Computed values

## B20 CoSi(001)/TiN(111) CSL heterointerface (N-terminated TiN) with interstitial H, most stable site, solute coverage 1 atom per 1.15 nm², 6:15 coincidence cell, 0° rotation, TiN strained 1.5% and -2.4%
r2SCAN results
remark: an idealized interface, with no sites tried inside the TiN; may not be fully relaxed; the host has moments that may be an artifact; the interface was relaxed in a higher electronic state
minimum H-N distance from the solute: 1.05 angstrom
net atomic charge of the H solute (Bader): 0.34 e
Voronoi volume of the H solute: 8.2 Å3